Computed values

Within revPBE, ordered SrAl0.5Ga0.5SiH (space group Pm, no. 6) (remark: doubtful: it includes the strain energy of another functional's geometry) is found to have an energy of mixing from SrAlSiH and SrGaSiH in the P3m1 structure of 0.917 meV/atom.